Computed values

According to an independent-particle absorption spectrum (r²SCAN, shifted to HSE06's gap), triclinic SrCaYBiO6 in P-1 has a theoretical absorption onset relative to the band gap of 0.35 eV, a 589 nm birefringence of 0.024 and an optical constant n at 589 nm of 2.03.

According to HSE06, monoclinic Cu2ZrTe2Se in C2/m has a theoretical minimum direct band gap of 0.99 eV, a theoretical Eg (with SOC) of 0.69 eV, a crystallographic density Dx of 6.27 g/cm^3 and an energy relative to competing phases of -4 meV per atom.